Calculated properties

r2SCAN run on FeGa (space group P4/mmm, No. 123) finished: net moment = 0.00 μB per atom
r2SCAN run on TiV2Tc3 (space group Cmmm, No. 65) finished: net moment = 0.00 μB per atom
r2SCAN run on cadmium metagermanate ilmenite (space group R-3, No. 148) finished: density = 6.83 g/cm³, energy above competing phases = 12 meV/atom, cohesive energy = 4.33 eV/atom [expt.: CdGeO3 (diopside type, C2/c): density = 5.7 g/cm³ (direct density measurement)]
HSE06+D3 run on CaSnTe2 (space group P-3m1, No. 164) finished: energy of formation = -1.05 eV per atom
r2SCAN run on ZrMo2N4 (space group Pbcn, No. 60) finished: volume = 11.3 Å³ per atom
r2SCAN run on LiMgFeCr2NbO8 (space group C2/m, No. 12) finished: calculated least direct gap = 0.44 eV
vdW-DF3-opt2 run on TlGeS (space group P-3m1, No. 164) finished: energy of formation = -0.24 eV per atom
r2SCAN run on MgAl2GeO6 (space group R-3) finished: volume = 9.1 Å³ per atom